DFT results

Crystal & Space group & Case & Functional & Result \\
\hline
Nb2S & P4/nmm, no. 129 & ε_[110] = +2%, uniaxial & HSEsol & near-Fermi-level density of states (DOS, window half-width ≈ 0.2 eV) 0.483 states/eV per atom \\
B2LaRuZn & I-4m2, no. 119 & - & vdW-DF & near-Fermi-level density of states (DOS, window half-width ≈ 0.2 eV) 0.731 states/eV per atom \\
IrNiW2 & Pmm2, no. 25 & - & SOGGA11 & near-Fermi-level density of states (DOS, window half-width ≈ 0.2 eV) 0.684 states/eV per atom; ⟨vF⟩ 4.115 10⁵ m/s; isotropic shear modulus μ (Hill approximation) 129.6 GPa; Young's modulus (Voigt–Reuss–Hill average) 337.1 GPa; νH 0.301; longitudinal sound velocity vl (polycrystalline) 5.069 km s⁻¹ \\
TiMoS2Se2 & P-6m2 & - & DFT-HSE06 & near-Fermi-level density of states (DOS, window half-width ≈ 0.2 eV) 0.224 states/eV per atom \\
BaCuGe & P-6m2 & - & DFT-r2SCAN & near-Fermi-level density of states (DOS, window half-width ≈ 0.2 eV) 0.778 states/eV per atom; ⟨vF⟩ 3.687 10⁵ m/s; direction-averaged Drude plasma frequency 4.229 eV; ωp (basal plane) 5.087 eV; unscreened plasma frequency along c 1.375 eV; directionally averaged resistivity–mean free path product 17.48 10⁻¹⁶ Ω m² \\
AlMoNi2 & P4/mmm, no. 123 & - & DFT (LDA) & near-Fermi-level density of states (DOS, window half-width ≈ 0.2 eV) 0.825 states/eV per atom \\
Mo2NbPt & Ama2, no. 40 & - & DFT-HSE06 & near-Fermi-level density of states (DOS, window half-width ≈ 0.2 eV) 0.740 states/eV per atom \\
AlAs2Ga3N2 & R3m, no. 160 & at the lattice parameters of Ga3AlN2P2 & DFT (LDA) & near-Fermi-level density of states (DOS, window half-width ≈ 0.2 eV) 0.122 states/eV per atom \\
AgAl3Ti4 & Pmmm, no. 47 & - & DFT-PBEsol & near-Fermi-level density of states (DOS, window half-width ≈ 0.2 eV) 0.988 states/eV per atom; isotropic shear modulus μ (Hill approximation) 57.10 GPa; Young's modulus (Voigt–Reuss–Hill average) 148.3 GPa; νH 0.299; longitudinal sound velocity vl (polycrystalline) 6.336 km s⁻¹; polycrystalline transverse sound velocity 3.392 km s⁻¹ \\
WPd3 & I4/mmm & - & DFT-HSE06 & near-Fermi-level density of states (DOS, window half-width ≈ 0.2 eV) 0.490 states/eV per atom; ⟨vF⟩ 5.320 10⁵ m/s \\
AgScYZn & P4mm, no. 99 & - & SCAN+rVV10 & near-Fermi-level density of states (DOS, window half-width ≈ 0.2 eV) 0.709 states/eV per atom; ⟨vF⟩ 3.564 10⁵ m/s \\
C2SiTiW2 & Amm2, no. 38 & - & DFT-r2SCAN & near-Fermi-level density of states (DOS, window half-width ≈ 0.2 eV) 0.621 states/eV per atom; direction-averaged Drude plasma frequency 3.415 eV; directionally averaged resistivity–mean free path product 13.98 10⁻¹⁶ Ω m² \\
Rh3SbZn2 & P-3m1, no. 164 & - & DFT-HSE06 & near-Fermi-level density of states (DOS, window half-width ≈ 0.2 eV) 0.332 states/eV per atom; isotropic shear modulus μ (Hill approximation) 70.75 GPa; Young's modulus (Voigt–Reuss–Hill average) 188.8 GPa; C11 298.2 GPa; C12 139.4 GPa; C13 132.4 GPa \\
Nb3Pt2V3 & Pmm2, no. 25 & at the lattice parameters of Ta3Nb3Pt2 & r2SCAN+D3(BJ)-ATM & near-Fermi-level density of states (DOS, window half-width ≈ 0.2 eV) 0.863 states/eV per atom; electron spin polarization in an energy window around EF 38.63 %; maximum site-projected spin moment 1.583 Bohr magnetons \\
IrB4 & R-3m & on the lattice of NiB4 & HISS+SOC & near-Fermi-level density of states (DOS, window half-width ≈ 0.2 eV) 0.265 states/eV per atom \\
CuPdSb2 & P-3m1, no. 164 & - & WC & near-Fermi-level density of states (DOS, window half-width ≈ 0.2 eV) 0.401 states/eV per atom; ⟨vF⟩ 7.791 10⁵ m/s \\